Ag3Al5 (P4mm); DFT-PBEsol; calculated band gap Eg: 0.00 eV
BiS2Tl (R-3m, rhombohedral), pressure: 0.5 GPa; hybrid DFT (HSE06); calculated band gap Eg: 0.87 eV; vs experiment: BiS2Tl (R-3m) at ambient pressure: band gap = 0.4 eV
AgCrNi2 (P4/mmm, tetragonal); DFT (r2SCAN); calculated band gap Eg: 0.00 eV
NiAs-type MgTe; GW (G₀W₀@r2SCAN); calculated band gap Eg: 1.90 eV; vs experiment: MgTe (phase not stated): band gap = 3.6 eV
Cl2K (I4/mmm, tetragonal); r2SCAN+D4; calculated band gap Eg: 2.83 eV
CoH6Lu (R-3m, rhombohedral); DD-RSH-CAM; calculated band gap Eg: 3.01 eV
Ag2Cs3I (P4/mmm, tetragonal); hybrid DFT (HSE06); calculated band gap Eg: 0.47 eV
Mg2NiO3 (Immm, orthorhombic), ε = -1.5% along [100], all other strain components zero; OFR2; calculated band gap Eg: 2.07 eV
Mo; HSE12; calculated band gap Eg: 0.00 eV; vs experiment: band gap = 0 eV (a metal, no gap)
NOV (P21/c, monoclinic), at the lattice parameters of NbNO; TASK; calculated band gap Eg: 0.51 eV
Zr4PdAg (P4/mmm); BLYP; calculated band gap Eg: 0.00 eV
Hf6N2O (P-31m); rMS-RPBEl; calculated band gap Eg: 0.00 eV